Simulation summary

We ran GGA-PBEsol on tetragonal Rb2CdF2Cl2 (I4/mmm, tetragonal) (pressurized to 4.5 GPa) and found that its ε(0) is 5.9.
We ran r²SCAN on trigonal Rb2SnCl6 (rubidium tin chloride) (P-3m1, trigonal) and found that its ε(0) is 7.0.
When monoclinic LaBiO4 (lanthanum bismuth oxide) (C2/c, monoclinic) is calculated with GGA-PBEsol (remark: doubtful), the ε(0) is 18.0.
We ran GGA-PBEsol on cubic KTaO3 ([001], [110] shear strain component = +1.2%) (remark: doubtful: two programs disagree under PBEsol) and found that its ε(0) is 561.0. Experiment gives unstrained KTaO3 (Pm-3m) a static permittivity of 239 (298 K).
When trigonal RbCdGaBr6 (rubidium cadmium gallium bromide) (P312, trigonal) (in the RbCdInBr6 lattice) is calculated with GGA-PBEsol, the ε(0) is 8.5.
We ran GGA-PBEsol on rhombohedral GaAlB2N4 (R3m, rhombohedral) and found that its ε(0) is 10.2.
We ran GGA-PBEsol on NaMgBN2 (I-4m2) and found that its ε(0) is 6.0.
We ran r²SCAN on tetragonal MgZnGeS4 (I-4, tetragonal) (ε_[110] = -1.2%, uniaxial) and found that its ε(0) is 7.9.
We ran GGA-PBEsol on trigonal Ba3HfZr2O9 (barium hafnium zirconium oxide) (P-3m1, trigonal) and found that its ε(0) is 62.8.
When monoclinic Cs2BaCa2Se4 (cesium barium calcium selenide) (C2/m, monoclinic) is calculated with r²SCAN, the ε(0) is 9.6.
We ran SOGGA on tetragonal Li2BeZnSb2 (lithium beryllium zinc antimonide) (P-4m2, tetragonal) (remark: doubtful) and found that its ε(0) is 16.6.
We ran GGA-PBEsol on monoclinic Ba2ZnO2Br2 (C2/m, monoclinic) and found that its ε(0) is 11.8.
We ran r²SCAN+D3(BJ) on chalcopyrite AgAlS2 (pressurized to 0.5 GPa) and found that its ε(0) is 7.5.
When Ag2ZnSiS4 (Pmn21) (-2% biaxial strain in the (001) plane) is calculated with r²SCAN, the ε(0) is 8.4.
We ran GGA-PBEsol on trigonal MgSnS2 (magnesium tin sulfide) (P3m1, trigonal) and found that its ε(0) is 18.1.
When baddeleyite-type ScOF is calculated with r²SCAN, the ε(0) is 12.3.